DFT-r2SCAN gives N incorporated interstitially at the interface of a commensurate heterostructure of tetragonal MoSi2(110) and Ta-terminated WC-type TaN(0001) (site of lowest segregation energy, one solute atom per 0.71 nm², near-coincidence match of 4:9 surface cells, in-plane rotation 0.1°, misfit accommodated by straining TaN 2.8% and 2.5%) (remark: an idealized interface, with no sites tried inside the TaN) a nearest Ta neighbor distance of the N solute of 2.04 Å, a nearest Si neighbor distance of the N solute of 2.05 Å, a nearest Mo neighbor distance of the N solute of 2.11 Å, a Bader charge on the N solute atom of -1.75 e and a V_Voronoi of the N solute of 10.2 Å³.
DFT-r2SCAN predicts that interstitial F at the (112)[1-10] symmetric tilt grain boundary in C11b MoSi2 (1.22 solutes per nm² of boundary) (remark: not checked against measurements) has a most-stable-site segregation energy, bulk MoSi2 same-site reference, negative when bound of -3.24 eV.